Computed values

Task: estimate the the Boltzmann equation for a metal (on r²SCAN's electron-phonon coupling, with PBEsol's spin-orbit correction) result for TiHf₂ScN₄ in Cmmm, #65 (spin-orbit: if heavy).
Answer: phonon-limited electrical resistivity at 300 K (r2SCAN, including any spin-orbit correction) 18.57 μΩ-cm, r2SCAN electron-phonon resistivity at 300 K in the lowest-resistivity direction, including any SOC correction 17.51 μΩ-cm, ratio of worst-direction to best-direction resistivity in r2SCAN, after any SOC correction 1.17, electron mean free path λ at 300 K (r2SCAN, with any SOC correction) 5.3 nm, r2SCAN Drude scattering time τ of electrons at 300 K, including any SOC correction 6.7 fs and ρ(300 K) for 8 nm × 8 nm wire (r2SCAN, SOC-corrected where applicable) 24.7 μΩ-cm